Calculated properties

PBEsol + harmonic transition-state theory on rescaled r2SCAN geometries and vibrations predicts that H hopping between interstitial positions in titanium(III) nitride (No. 225) (over-barrier hopping only, P_H2 = 1 bar, extrapolated from the dilute limit, compound precipitation ignored) (remark: not checked against measurements) has a log10 P (permeability in atoms/m/s, T = 100 °C) of -16.2, a log10 P (permeability in atoms/m/s, T = 400 °C) of -0.4 and a log10 P (permeability in atoms/m/s, T = 800 °C) of 6.9.
PBEsol + harmonic transition-state theory on rescaled r2SCAN geometries and vibrations gives Cl migration by the interstitial mechanism in RhAl (Pm-3m) (under 1 bar of Cl2, as if the solution stayed dilute and no compound formed) (remark: not checked against measurements; the small cell strains the interstitial, raising its energy; the small cell strains the saddle, raising its energy) a log10 P (permeability in atoms/m/s, T = 100 °C) of -78.1, a log10 P (permeability in atoms/m/s, T = 400 °C) of -35.4 and a log10 P (permeability in atoms/m/s, T = 800 °C) of -15.5.
PBEsol + harmonic transition-state theory on rescaled r2SCAN geometries and vibrations predicts that H hopping between interstitial positions in ruthenium monosilicide (No. 221) (over-barrier hopping only, P_H2 = 1 bar, extrapolated from the dilute limit, compound precipitation ignored) (remark: not checked against measurements; rough, as the barrier is comparable to kT) has a log10 P (permeability in atoms/m/s, T = 100 °C) of -4.8, a log10 P (permeability in atoms/m/s, T = 400 °C) of 6.0 and a log10 P (permeability in atoms/m/s, T = 800 °C) of 11.0.
r2SCAN+rVV10 + harmonic transition-state theory on rescaled r2SCAN geometries and vibrations predicts that F migration by the interstitial mechanism in Ta (Im-3m) (under 1 bar each of HF and H2, as if the solution stayed dilute and no compound formed) (remark: not checked against measurements) has a log10 P (permeability in atoms/m/s, T = 100 °C) of -0.5, a log10 P (permeability in atoms/m/s, T = 400 °C) of 7.6 and a log10 P (permeability in atoms/m/s, T = 800 °C) of 11.4.